Computed values

crystal  symmetry  method  remark  formation energy per atom [eV/atom]  measured
Ta4Os3Ru  C2  rMS-RPBEl  doubtful: it includes the strain energy of another functional's geometry  -0.17  -
FeCo5Ni2  I4/mmm  WC  doubtful: it includes the strain energy of another functional's geometry  0.02  -
CrSi2  Fddd  DFT-r2SCAN  -  -0.19  CrSi2 (P6222): formation enthalpy = -23.1 kcal/mol (298 K)
Mo2GaC MAX phase  P63/mmc  DFT-r2SCAN  -  -0.15  -
Cs4BeP2  R-3m  PET-MAD-S 1.6 (machine-learned potential)  -  -0.50  -
Zn2Ga2Al3  C2/m  DFT-PBEsol  -  0.03  -
Y4RuPt3  P4/mmm  r2SCAN+SOC  doubtful: it includes the strain energy of another functional's geometry  -1.05  -
CsIBrF  I4/mmm  r2SCAN+rVV10  -  -1.69  -
TiTaSb  I4/mmm  DFT-HSE06  doubtful: it includes the strain energy of another functional's geometry  -0.42  -
Hf2TiRh3  P4/mmm  OFR2  doubtful: it includes the strain energy of another functional's geometry  -0.79  -
Zr3InC  Pm-3m  r2SCAN+SOC  -  -0.68  -
Cs2CeI5Br  Cm  DFT-PBEsol  -  -1.63  -
Ni3MoAl2B4  Cm  DFT-PBEsol  -  -0.27  -
Hf4Bi2SbP  P-3m1  MACE-MPA-0 (machine-learned potential)  -  -0.52  -
RhPoAt  C2/m  r2SCAN+D3(BJ)  -  -0.35  -
GaBSi4P2  I-4  mBEEF  -  -0.05  -
CsSnF2Br  Cm  DFT-PBEsol  -  -2.10  -
Hf4SnGe  P4/mcc  DFT-HSE06  doubtful: it includes the strain energy of another functional's geometry  -0.55  -
Sr3Ca5  Cmmm  DFT-r2SCAN  -  0.01  -
Y2MnGa3  P63/mmc  DFT-PBEsol  -  -0.52  -
VTi3C3N  R3m  PET-OMAD-S (machine-learned potential)  -  -1.13  -
Al2SSe2  Imm2  DFT-PBEsol  -  -0.88  -
Ni3P  Cmcm  DFT-PBEsol  -  -0.50  Ni3P (I-4): formation enthalpy = -220 kJ/mol, or -0.57 eV/atom
Ti12CO3N2  Cmm2  DFT-PBEsol  -  -1.59  -